Simulation summary

LDA run on 6H-SZn (P63mc, No. 186), (10-10) surface plane, 4.3 Å thick film finished: E_vac − E_CBM = 4.4 eV; vs experimental value: SZn (phase not stated): electron affinity = 3.8 eV
r²SCAN run on Pd4Se (P-421c, No. 114), (001) surface plane, 11.3 Å thick film (remark: doubtful: it includes the strain energy of another functional's geometry) finished: specific surface energy = 1.2 J m-2
PBEsol run on Sc3In2N5 (C2/m), (100) surface, 4.6 Å film finished: WF = 5.1 eV
HSE06@PBE run on Cl6Cs5Rb (P-3m1, No. 164), (10-10) surface plane, 4.2 Å thick film finished: computed direct gap Eg,dir = 4.785 eV
vdW-DF-cx run on IrO4Ti (P-421m, No. 113), neutral Ti vacancy, supercell of 24 atoms finished: N(E) within ~0.4 eV of EF = 0.552 states/eV per atom
LDA run on InNaSe2 (R-3m, No. 166), (11-20) surface plane, 5.9 Å thick film finished: E_vac − E_CBM = 4.1 eV
PBE run on CdZnS2 (P3m1), (11-20) surface, 7.9 Å film finished: E_vac − E_CBM = 4.1 eV
r2SCAN+D3(BJ) run on SSeZr (P63mc, No. 186) finished: length of lattice vector a = 3.628 Å, lattice parameter c = 12.67 Å